How well do first-principles methods describe TlCuF3 (I4/mcm)?

Lattice constant c. Calculations give 7.847 Å with DFT-r2SCAN. Measurements give 7.866 Å (tetragonal distorted perovskite).

Lattice constant a. Calculations give 6.021 Å with DFT-r2SCAN. Measurements give 6.083 Å (tetragonal distorted perovskite).